Compound & Symmetry & Case & Method & Remark & Result \\
\hline
zinc-blende Si$_{0.5}$Ge$_{0.5}$ & - & Vac$_{Si}$-B$_{Ge}$, atomically ordered alloy, global-minimum geometry for each charge state q & HSE06 & not checked against measurements & ΔE$_f$ (q = 0) at a hydrostatic volume change ΔV/V$_0$ = -1.5% -198 meV; ΔE$_f$ (q = 0) at a hydrostatic volume change ΔV/V$_0$ = +1.5% 171 meV; formation energy relative to the unstrained crystal at -2% biaxial strain in the (001) plane, most stable orientation, defect charge 0 -561 meV; formation energy relative to the unstrained crystal at +2% biaxial strain in the (001) plane, most stable orientation, defect charge 0 177 meV; change in defect formation energy at -1% strain under uniaxial stress along [110] for charge state 0, most favorable orientation -210 meV; change in defect formation energy at +1% strain under uniaxial stress along [110] for charge state 0, most favorable orientation 11 meV \\
theta-Al$_2$O$_3$ & - & Vac$_{Al}$-N$_{O}$, global-minimum configuration found for each charge state & HSE06 & the supercell may bias an open shell's anisotropy; not checked against measurements & ΔE^f (q = -2, E$_F$ = E$_v$, hydrostatic, ΔV/V$_0$ = -1.5%) -12 meV; ΔE^f (q = -2, E$_F$ = E$_v$, hydrostatic, ΔV/V$_0$ = +1.5%) -6 meV; change in defect formation energy at -2% biaxial strain in the (001) plane for charge state -2, with the Fermi level at the VBM -328 meV; change in defect formation energy at +2% biaxial strain in the (001) plane for charge state -2, with the Fermi level at the VBM 216 meV; change in defect formation energy at -1% strain under uniaxial stress along [100], charge state -2, Fermi level at the VBM 42 meV; change in defect formation energy at +1% strain under uniaxial stress along [100], charge state -2, Fermi level at the VBM -46 meV \\
Si & - & In$_{Si}$-Ga$_{Si}$, global-minimum configuration found for each charge state & HSE06 & - & ΔE^f (q = -1, E$_F$ = E$_v$, hydrostatic, ΔV/V$_0$ = -1.5%) 138 meV; ΔE^f (q = -1, E$_F$ = E$_v$, hydrostatic, ΔV/V$_0$ = +1.5%) -137 meV; formation energy shift for q = -1 at E$_F$ = E$_V$ under -2% in-plane biaxial strain on (001), energetically preferred orientation 105 meV; formation energy shift for q = -1 at E$_F$ = E$_V$ under +2% in-plane biaxial strain on (001), energetically preferred orientation -422 meV; change in defect formation energy at -1% strain under uniaxial stress along [110] for charge state -1, most favorable orientation, Fermi level at the VBM -54 meV; change in defect formation energy at +1% strain under uniaxial stress along [110] for charge state -1, most favorable orientation, Fermi level at the VBM -121 meV \\
monoclinic ZrO$_2$ & P2$_1$/c & H$_{i}$-Al$_{Zr}$, global-minimum configuration found for each charge state & HSE06 & not checked against measurements & ΔE^f (q = -2, E$_F$ = E$_v$, hydrostatic, ΔV/V$_0$ = -1.5%) -2 meV; ΔE^f (q = -2, E$_F$ = E$_v$, hydrostatic, ΔV/V$_0$ = +1.5%) 39 meV; change in defect formation energy at -2% biaxial strain in the (001) plane for charge state -2, with the Fermi level at the VBM -80 meV; change in defect formation energy at +2% biaxial strain in the (001) plane for charge state -2, with the Fermi level at the VBM 67 meV; change in defect formation energy at -1% strain under uniaxial stress along [100], charge state -2, Fermi level at the VBM 81 meV; change in defect formation energy at +1% strain under uniaxial stress along [100], charge state -2, Fermi level at the VBM -68 meV \\
4H-SiC & - & O$_{i}$-O$_{i}$, global-minimum configuration found for each charge state & HSE06 & not checked against measurements & ΔE$_f$ (q = 0) at a hydrostatic volume change ΔV/V$_0$ = -1.5% 356 meV; ΔE$_f$ (q = 0) at a hydrostatic volume change ΔV/V$_0$ = +1.5% -346 meV; change in defect formation energy at -2% biaxial strain in the (001) plane for charge state 0 757 meV; change in defect formation energy at +2% biaxial strain in the (001) plane for charge state 0 -718 meV; change in defect formation energy at -1% strain under uniaxial stress along [100] for charge state 0, most favorable orientation 95 meV; change in defect formation energy at +1% strain under uniaxial stress along [100] for charge state 0, most favorable orientation -170 meV \\
zircon-type HfSiO$_4$ & - & point defect F$_{O}$, global-minimum configuration found for each charge state & HSE06 & not checked against measurements & ΔE^f (q = +1, E$_F$ = E$_v$, hydrostatic, ΔV/V$_0$ = -1.5%) 26 meV; ΔE^f (q = +1, E$_F$ = E$_v$, hydrostatic, ΔV/V$_0$ = +1.5%) -26 meV; change in defect formation energy at -2% biaxial strain in the (001) plane for charge state +1, with the Fermi level at the VBM 34 meV; change in defect formation energy at +2% biaxial strain in the (001) plane for charge state +1, with the Fermi level at the VBM -32 meV; change in defect formation energy at -1% strain under uniaxial stress along [100] for charge state +1, most favorable orientation, Fermi level at the VBM -22 meV; change in defect formation energy at +1% strain under uniaxial stress along [100] for charge state +1, most favorable orientation, Fermi level at the VBM -40 meV \\
AlN & - & N$_{i}$-B$_{Al}$, global-minimum configuration found for each charge state & HSE06 & not checked against measurements & ΔE^f (q = -1, E$_F$ = E$_v$, hydrostatic, ΔV/V$_0$ = -1.5%) 7 meV; ΔE^f (q = -1, E$_F$ = E$_v$, hydrostatic, ΔV/V$_0$ = +1.5%) -10 meV; change in defect formation energy at -2% biaxial strain in the (001) plane for charge state -1, with the Fermi level at the VBM 210 meV; change in defect formation energy at +2% biaxial strain in the (001) plane for charge state -1, with the Fermi level at the VBM -302 meV; change in defect formation energy at -1% strain under uniaxial stress along [100] for charge state -1, most favorable orientation, Fermi level at the VBM -46 meV; change in defect formation energy at +1% strain under uniaxial stress along [100] for charge state -1, most favorable orientation, Fermi level at the VBM -108 meV \\
monoclinic HfO$_2$ & - & point defect Br$_{O}$, global-minimum configuration found for each charge state & HSE06 & not checked against measurements & ΔE^f (q = +3, E$_F$ = E$_v$, hydrostatic, ΔV/V$_0$ = -1.5%) 216 meV; ΔE^f (q = +3, E$_F$ = E$_v$, hydrostatic, ΔV/V$_0$ = +1.5%) -269 meV; change in defect formation energy at -2% biaxial strain in the (001) plane for charge state +3, with the Fermi level at the VBM 317 meV; change in defect formation energy at +2% biaxial strain in the (001) plane for charge state +3, with the Fermi level at the VBM -477 meV; change in defect formation energy at -1% strain under uniaxial stress along [100], charge state +3, Fermi level at the VBM 18 meV; change in defect formation energy at +1% strain under uniaxial stress along [100], charge state +3, Fermi level at the VBM -30 meV \\
GaN & - & N$_{i}$-B$_{Ga}$, global-minimum configuration found for each charge state & HSE06 & not checked against measurements & ΔE^f (q = -1, E$_F$ = E$_v$, hydrostatic, ΔV/V$_0$ = -1.5%) -22 meV; ΔE^f (q = -1, E$_F$ = E$_v$, hydrostatic, ΔV/V$_0$ = +1.5%) 18 meV; change in defect formation energy at -2% biaxial strain in the (001) plane for charge state -1, with the Fermi level at the VBM 36 meV; change in defect formation energy at +2% biaxial strain in the (001) plane for charge state -1, with the Fermi level at the VBM -250 meV; change in defect formation energy at -1% strain under uniaxial stress along [100] for charge state -1, most favorable orientation, Fermi level at the VBM -148 meV; change in defect formation energy at +1% strain under uniaxial stress along [100] for charge state -1, most favorable orientation, Fermi level at the VBM -114 meV \\
bixbyite Y$_2$O$_3$ & - & H$_{i}$-Si$_{Y}$, global-minimum configuration found for each charge state & HSE06 & not checked against measurements & ΔE$_f$ (q = 0) at a hydrostatic volume change ΔV/V$_0$ = -1.5% 14 meV; ΔE$_f$ (q = 0) at a hydrostatic volume change ΔV/V$_0$ = +1.5% -28 meV; formation energy relative to the unstrained crystal at -2% biaxial strain in the (001) plane, most stable orientation, defect charge 0 -9 meV; formation energy relative to the unstrained crystal at +2% biaxial strain in the (001) plane, most stable orientation, defect charge 0 -65 meV; change in defect formation energy at -1% strain under uniaxial stress along [110] for charge state 0, most favorable orientation -25 meV; change in defect formation energy at +1% strain under uniaxial stress along [110] for charge state 0, most favorable orientation -38 meV \\
ZnO & - & H$_{i}$-Cu$_{Zn}$, global-minimum configuration found for each charge state & HSE06 & not checked against measurements & ΔE$_f$ (q = 0) at a hydrostatic volume change ΔV/V$_0$ = -1.5% 91 meV; ΔE$_f$ (q = 0) at a hydrostatic volume change ΔV/V$_0$ = +1.5% -94 meV; change in defect formation energy at +2% biaxial strain in the (001) plane for charge state 0 -213 meV; change in defect formation energy at -1% strain under uniaxial stress along [100] for charge state 0, most favorable orientation 23 meV; change in defect formation energy at +1% strain under uniaxial stress along [100] for charge state 0, most favorable orientation -35 meV \\
c-BN & - & Vac$_{N}$-O$_{N}$, global-minimum configuration found for each charge state & HSE06 & the pair may not be bound; not checked against measurements & ΔE^f (q = +2, E$_F$ = E$_v$, hydrostatic, ΔV/V$_0$ = -1.5%) -2 meV; ΔE^f (q = +2, E$_F$ = E$_v$, hydrostatic, ΔV/V$_0$ = +1.5%) -9 meV; formation energy shift for q = +2 at E$_F$ = E$_V$ under -2% in-plane biaxial strain on (001), energetically preferred orientation 149 meV; formation energy shift for q = +2 at E$_F$ = E$_V$ under +2% in-plane biaxial strain on (001), energetically preferred orientation 291 meV; change in defect formation energy at -1% strain under uniaxial stress along [110] for charge state +2, most favorable orientation, Fermi level at the VBM 84 meV; change in defect formation energy at +1% strain under uniaxial stress along [110] for charge state +2, most favorable orientation, Fermi level at the VBM 70 meV \\